## Ta2WMoS8 [Imm2], As substituting for S (site 4 of 4), 1 in 16
rVV10 results
density of states within about 0.4 eV of the Fermi level: 0.527 states/eV per atom